Formula; System; Theory; Remark; Result
In-Ga-Zn oxide (amorphous, 3:1:1 metal atomic ratio); O atom (bonded to 2 In, 1 Ga and 1 Zn at 1.95 to 2.35 Å), defect-free, melt-quenched sample 2; r2SCAN with semicore states; "such values missed their lab check; a learned potential made the glass; the sign means little, as η is near 1"; ¹⁷O C_Q -1.96 MHz
amorphous Ga-Zn-O with Ga:Zn = 1:1; "O atom (bonded to 1 Ga and 3 Zn; 2.64 Å from the defect) at an O vacancy holding two H (charge 0; as two H on metals; the missing O was bonded to 2 Ga and 1 Zn; nearest metals Ga at 1.8 Å, Zn at 1.9 Å, Ga at 2.2 Å, Zn at 3.2 Å and Ga at 3.2 Å)"; r2SCAN; "such values missed their lab check; a learned potential made the glass"; "¹⁷O C_Q -3.01 MHz; η_Q 0.70"
In-Ga-Zn oxide (amorphous, 1:2:1 metal atomic ratio); "O atom (bonded to 3 Ga; 2.31 Å from the defect) at interstitial H (charge +1; as a hydroxyl; nearest metals In at 2.7 Å, Ga at 2.9 Å, In at 2.9 Å, Ga at 3.2 Å and Ga at 3.3 Å)"; HSE06 on r2SCAN geometries; "such values missed their lab check; a learned potential made the glass; includes a lasting rearrangement of the glass"; ¹⁷O C_Q 5.54 MHz
amorphous In-Ga-O with In:Ga = 1:2; O atom (bonded to 2 In and 2 Ga at 2.03 to 2.12 Å), defect-free, melt-quenched sample 2; r2SCAN; "such values missed their lab check; a learned potential made the glass"; "¹⁷O C_Q -2.36 MHz; η_Q 0.79"
In-Ga-Zn oxide (amorphous, 2:2:1 metal atomic ratio); "O atom (bonded to 3 In and 1 Ga; 2.42 Å from the defect) at interstitial H (charge -1; as H on metal; nearest metals Ga at 1.6 Å, In at 1.9 Å, Ga at 2.7 Å, Zn at 3.1 Å and Ga at 3.2 Å)"; LAK on r2SCAN geometries; "such values missed their lab check; a learned potential made the glass; usually not the lowest form at this charge"; ¹⁷O C_Q 2.00 MHz
In-Ga-Zn oxide (amorphous, 2:1:3 metal atomic ratio); "O atom (bonded to 2 In and 2 Zn; 3.35 Å from the defect) at interstitial H (charge -1; as H on metal; nearest metals Ga at 1.6 Å, Ga at 2.0 Å, Zn at 2.6 Å, Zn at 3.1 Å and In at 3.3 Å)"; r2SCAN; "such values missed their lab check; a learned potential made the glass; usually not the lowest form at this charge"; "¹⁷O C_Q -3.38 MHz; η_Q 0.46"
In-Ga-Zn oxide (amorphous, 3:1:2 metal atomic ratio); "O atom (bonded to 2 In and 2 Zn; 2.89 Å from the defect) at interstitial H (charge -1; as H on metal; nearest metals Zn at 1.6 Å, In at 2.1 Å, Zn at 2.6 Å, Zn at 2.7 Å and Zn at 3.1 Å)"; LAK on r2SCAN geometries; "such values missed their lab check; a learned potential made the glass; usually not the lowest form at this charge; the sign means little, as η is near 1"; ¹⁷O C_Q 3.65 MHz
underdense amorphous InGaZnO₄ of density 5.53 g/cm³; O atom (bonded to 2 In and 2 Ga at 1.87 to 2.34 Å), defect-free, melt-quenched sample 2; HSE06 on r2SCAN geometries; "such values missed their lab check; a learned potential made the glass"; ¹⁷O C_Q 3.09 MHz
amorphous In-Ga oxide (In:Ga = 1:1); "O atom (bonded to 1 In and 2 Ga; 2.51 Å from the defect) (the higher in coupling of 2 such) at interstitial H (charge -1; as H on metal; nearest metals Ga at 1.6 Å, In at 1.9 Å, Ga at 2.7 Å, In at 2.9 Å and Ga at 3.0 Å)"; HSE06 on r2SCAN geometries; "such values missed their lab check; a learned potential made the glass; usually not the lowest form at this charge"; ¹⁷O C_Q 5.65 MHz
In-Ga-Zn oxide (amorphous, 5:1:3 metal atomic ratio); "O atom (bonded to 3 In and 1 Ga; 2.50 Å from the defect) at interstitial H (charge -1; as H on metal; nearest metals In at 1.9 Å, In at 2.1 Å, Ga at 2.2 Å, Zn at 3.0 Å and Zn at 3.1 Å)"; HSE06 on r2SCAN geometries; "such values missed their lab check; a learned potential made the glass; usually not the lowest form at this charge"; ¹⁷O C_Q 2.43 MHz
amorphous In-Ga-Zn oxide (In:Ga:Zn = 2:1:1); O atom (bonded to 1 In, 1 Ga and 1 Zn at 1.78 to 2.06 Å), defect-free, quenched sample 5; r2SCAN; "such values missed their lab check; a learned potential made the glass"; "¹⁷O C_Q 5.56 MHz; η_Q 0.68"
amorphous In-Ga oxide (In:Ga = 2:1); "O atom (bonded to 2 In and 2 Ga; 3.59 Å from the defect) at an O vacancy holding one H (charge +1; as H on metal; the missing O was bonded to 3 In and 1 Ga; nearest metals In at 2.1 Å, Ga at 2.1 Å, In at 2.4 Å, In at 2.6 Å and In at 3.3 Å)"; r2SCAN; "such values missed their lab check; a learned potential made the glass"; "¹⁷O C_Q 3.86 MHz; η_Q 0.71"
amorphous In-Ga-O with In:Ga = 3:1; "O atom (bonded to 2 In and 1 Ga; 3.64 Å from the defect) at an O vacancy holding two H (charge 0; as two H on metals; the missing O was bonded to 3 In; nearest metals In at 1.9 Å, In at 2.1 Å, In at 2.1 Å, In at 3.7 Å and In at 3.7 Å)"; HSE06 on r2SCAN geometries; "such values missed their lab check; a learned potential made the glass"; ¹⁷O C_Q 5.47 MHz
amorphous In-Zn-O with In:Zn = 1:3; O atom (bonded to 4 Zn at 1.93 to 2.01 Å), defect-free, melt-quenched sample 2; LAK on r2SCAN geometries; "such values missed their lab check; a learned potential made the glass"; ¹⁷O C_Q 2.03 MHz
amorphous In-Zn-O with In:Zn = 1:2; "O atom (bonded to 1 In and 3 Zn; 3.72 Å from the defect) at an O vacancy (charge 0; the missing O was bonded to 3 In and 1 Zn; nearest metals In at 1.2 Å, Zn at 2.1 Å, In at 2.3 Å, In at 3.1 Å and In at 3.2 Å)"; LAK on r2SCAN geometries; "such values missed their lab check; a learned potential made the glass; the structure isn't a minimum in HSE06; the sign means little, as η is near 1"; ¹⁷O C_Q 1.91 MHz
In-Ga-Zn oxide (amorphous, 4:2:3 metal atomic ratio); "O atom (bonded to 2 In and 2 Zn; 3.93 Å from the defect) at interstitial H (charge -1; as a hydroxyl; nearest metals Ga at 2.2 Å, Zn at 2.2 Å, Ga at 2.5 Å, Zn at 2.6 Å and In at 3.1 Å)"; HSE06 on r2SCAN geometries; "such values missed their lab check; a learned potential made the glass; metals trap two of the electrons, and in HSE06 such forms are almost never as stable as charge +1; includes a lasting rearrangement of the glass"; ¹⁷O C_Q 2.90 MHz
In-Ga-Zn oxide (amorphous, 1:1:4 metal atomic ratio); O atom (bonded to 1 Ga and 3 Zn at 1.87 to 2.14 Å), defect-free, melt-quenched sample 1; LAK on r2SCAN geometries; "such values missed their lab check; a learned potential made the glass"; ¹⁷O C_Q 2.54 MHz
amorphous In₂O₃; "O atom (bonded to 4 In; 3.53 Å from the defect) at interstitial H (charge -1; as H on metal; nearest metals In at 1.8 Å, In at 2.2 Å, In at 2.8 Å, In at 3.4 Å and In at 3.5 Å)"; r2SCAN; "such values missed their lab check; a learned potential made the glass; usually not the lowest form at this charge"; "¹⁷O C_Q 2.86 MHz; η_Q 0.26"
In-Ga-Zn oxide (amorphous, 4:1:1 metal atomic ratio); "O atom (bonded to 2 In and 2 Zn; to 2 In and 1 Zn without the defect; 3.65 Å from the defect) at an O vacancy holding one H (charge -1; as H on metal; the missing O was bonded to 4 In; nearest metals Ga at 1.7 Å, In at 1.7 Å, In at 1.8 Å, In at 3.2 Å and Zn at 3.6 Å)"; HSE06 on r2SCAN geometries; "such values missed their lab check; a learned potential made the glass; it may ionize in a larger cell; metals trap two of the electrons, and in HSE06 such forms are almost never as stable as charge +1"; ¹⁷O C_Q 4.44 MHz
In-Ga-Zn oxide (amorphous, 1:3:2 metal atomic ratio); "O atom (bonded to 1 In, 2 Ga and 1 Zn; 3.47 Å from the defect) at interstitial H (charge -1; as a hydroxyl; nearest metals Ga at 2.4 Å, Ga at 2.5 Å, Ga at 2.5 Å, Ga at 2.7 Å and In at 3.3 Å)"; HSE06 on r2SCAN geometries; "such values missed their lab check; a learned potential made the glass; it may ionize in a larger cell; metals trap two of the electrons, and in HSE06 such forms are almost never as stable as charge +1; the sign means little, as η is near 1"; ¹⁷O C_Q -3.34 MHz
In-Ga-Zn oxide (amorphous, 10:1:1 metal atomic ratio); "O atom (bonded to 3 In; 3.24 Å from the defect) at interstitial H (charge +1; as a hydroxyl; nearest metals In at 2.6 Å, In at 2.7 Å, In at 2.8 Å, Ga at 3.0 Å and In at 3.2 Å)"; LAK on r2SCAN geometries; "such values missed their lab check; a learned potential made the glass"; ¹⁷O C_Q 5.80 MHz
In-Ga-Zn oxide (amorphous, 1:3:6 metal atomic ratio); "O atom (of a hydroxyl; neighbours Zn at 2.04 Å (which has 5 O), Zn at 2.05 Å (4 O), Ga at 2.11 Å (5 O); H at 0.974 Å; 0.97 Å from the defect) at interstitial H (charge -1; as a hydroxyl; nearest metals Zn at 2.5 Å, Zn at 2.6 Å, Zn at 2.7 Å, Ga at 2.8 Å and Ga at 2.8 Å)"; HSE06 on r2SCAN geometries; "such values missed their lab check; a learned potential made the glass; metals trap two of the electrons, and in HSE06 such forms are almost never as stable as charge +1"; "¹⁷O C_Q -5.96 MHz; η_Q 0.39"
amorphous Ga-Zn-O with Ga:Zn = 2:1; "O atom (bonded to 3 Ga; 2.97 Å from the defect) at interstitial H (charge -1; as H on metal; nearest metals Zn at 1.6 Å, Zn at 1.7 Å, Zn at 2.4 Å, Zn at 2.8 Å and Ga at 3.5 Å)"; r2SCAN; "such values missed their lab check; a learned potential made the glass; usually not the lowest form at this charge; includes a lasting rearrangement of the glass"; "¹⁷O C_Q 5.01 MHz; η_Q 0.61"
In-Ga-Zn oxide (amorphous, 1:1:2 metal atomic ratio); O atom (bonded to 1 In, 1 Ga and 2 Zn at 1.86 to 2.21 Å), defect-free, melt-quenched sample 6; LAK on r2SCAN geometries; "such values missed their lab check; a learned potential made the glass"; ¹⁷O C_Q 3.24 MHz
amorphous In-Ga-Zn oxide (In:Ga:Zn = 5:1:6); "O atom (bonded to 1 In and 3 Zn; 2.98 Å from the defect) at interstitial H (charge -1; as a hydroxyl; nearest metals Zn at 2.4 Å, Zn at 2.5 Å, In at 2.5 Å, Zn at 2.5 Å and In at 2.9 Å)"; LAK on r2SCAN geometries; "such values missed their lab check; a learned potential made the glass; metals trap two of the electrons, and in HSE06 such forms are almost never as stable as charge +1; includes a lasting rearrangement of the glass"; ¹⁷O C_Q 2.08 MHz
In-Ga-Zn oxide (amorphous, 2:3:1 metal atomic ratio); O atom (bonded to 3 In and 1 Ga at 1.93 to 2.41 Å), defect-free, melt-quenched sample 2; LAK on r2SCAN geometries; "such values missed their lab check; a learned potential made the glass"; ¹⁷O C_Q 1.31 MHz
In-Ga-Zn oxide (amorphous, 1:4:1 metal atomic ratio); "O atom (bonded to 3 Ga; 3.14 Å from the defect) at an O vacancy (charge +2; the missing O was bonded to 1 In and 2 Ga; nearest metals Ga at 2.6 Å, In at 2.7 Å, Ga at 3.1 Å, Ga at 3.3 Å and Zn at 3.4 Å)"; LAK on r2SCAN geometries; "such values missed their lab check; a learned potential made the glass; includes a lasting rearrangement of the glass"; ¹⁷O C_Q 6.15 MHz
amorphous Ga-Zn-O with Ga:Zn = 5:1; "O atom (bonded to 1 Ga and 3 Zn; 3.81 Å from the defect) at interstitial H (charge -1; as H on metal; nearest metals Ga at 1.6 Å, Ga at 2.4 Å, Ga at 2.9 Å, Ga at 3.0 Å and Zn at 3.1 Å)"; LAK on r2SCAN geometries; "such values missed their lab check; a learned potential made the glass; usually not the lowest form at this charge"; ¹⁷O C_Q 2.79 MHz